Calculated properties

| compound | case | functional | remark | result |
|---|---|---|---|---|
| bare Mo(110) | tricarbonyl(trimethylenemethane)ruthenium adsorbed on a full inhibitor layer of butylphosphonic acid (bound by BuPO3H2 → PC4H10O3* + ½ H2; 5.9 per nm²), less one molecule per cell,, 1.54 nm² cell | optB88-vdW//r2SCAN+rVV10 | not checked against measurements; the reference layer relaxed to a lower form | molecular adsorption energy (negative if bound) -0.55 eV |
| amorphous InGaZnO_x (In/Ga/Zn molar ratio 2/2/1) | Ga atom (neighbours O at 1.82, 1.83, 1.85 and 1.96 Å; nearest metal Zn at 2.89 Å; 2.39 Å from the defect) at interstitial H (charge +1; as a hydroxyl; nearest metals Ga at 2.4 Å, Ga at 2.4 Å, In at 2.9 Å, In at 3.1 Å and Ga at 3.1 Å) | HSE06 ΔSCF on r2SCAN geometries | not checked against measurements; a learned potential made the glass; without the cell's charged background, about 0.2 eV higher per unit of positive charge | Ga 2p XPS binding energy shift vs. the mean over Ga atoms in the defect-free film 0.09 eV |
| monolayer of PtSe2 stacked on an identically oriented SnS2 monolayer in the AbC BcA arrangement | sites lettered from the bottom, anions in capitals, strained to a common lattice | LDA | not checked against measurements | bilayer energy minus that of the AbC AbC stacking sequence 4.33 meV per unit cell; d_int (distance between the layers' facing atomic planes) 2.759 Å; Δφ (electrostatic potential in vacuum, above minus below) 74.1 mV; ω_shear (rigid layers) 20.8 1/cm; layer-breathing mode (LBM) frequency for rigid layers 35.2 1/cm |
| Mn (single atom) / free-standing pristine 1L 1H-WSe2 | - | r2SCAN+rVV10 | this method missed its lab check | Eb at the lowest-energy site, relative to the free atom (positive = bound) 0.51 eV; ETS (through-sheet penetration, free atom = 0) 0.51 eV; energy at the most stable site relative to bulk Mn 2.94 eV; E_f of the penetration transition state (μ_Mn = bulk Mn) 3.97 eV |
| gas-phase reaction La(iPrCp)3 + NH3 → La(iPrCp)2(NH2) + iPrCpH | - | transition-state theory on ωB97M-V//PBE0-D3(BJ) | not checked against measurements; the saddle lies below the separated products; the barrier from the reactants' complex may be much higher | log10(k′/s⁻¹), with k′ the pseudo-first-order rate constant at 100 Pa co-reactant and 200 °C -8.5; log10(k′/s⁻¹), with k′ the pseudo-first-order rate constant at 100 Pa co-reactant and 300 °C -6.6; log10(k′/s⁻¹), with k′ the pseudo-first-order rate constant at 100 Pa co-reactant and 400 °C -5.2 |
| rutile TiO2 with 1 Y for Ti and 1 V for Ti in 8 formula units | lowest arrangement found, stress-free, space group Cm, the ideal rutile cell's axes a ≤ b, single domain at 0 K and fixed strain | LDA | the same calculation in r2SCAN+rVV10 missed its lab check; functionals give different forms of the rutile cell; the cell is polar, so this may be a frozen ferroelectric's response; undoped rutile TiO2 comes out much too soft | average static dielectric constant 71.3; a-axis static dielectric constant 61.6; static εr along b 61.6; c-axis static dielectric constant 90.5 |
| the reaction HCOOH* → HCOO* + H* on Rh(111) precovered with 9.9 CO per nm² | 1.01 nm² cell | rev-vdW-DF2 | the barrier may be too high, as the path starts above the reactants' lowest state | oxygen-hydrogen distance in the activated complex (bond being broken) 1.70 Å; absolute value of the transition-state imaginary frequency, frozen slab 634 1/cm; Q_ads^TS (Bader, net) -0.38 e; zero-point energy contribution to the forward activation barrier -0.23 eV |
| non-crystalline InGaZnO4 formed by cooling at 270 kelvin per picosecond | O atom (bonded to 1 In, 1 Ga and 1 Zn; 3.04 Å from the defect) at an O vacancy (charge 0; the missing O was bonded to 2 In and 1 Ga; nearest metals In at 1.7 Å, In at 1.8 Å, Ga at 2.4 Å, Ga at 3.5 Å and In at 3.7 Å) | HSE06 on r2SCAN geometries | such values missed their lab check; a learned potential made the glass; includes a lasting rearrangement of the glass | ¹⁷O QCC (C_Q) 4.66 MHz |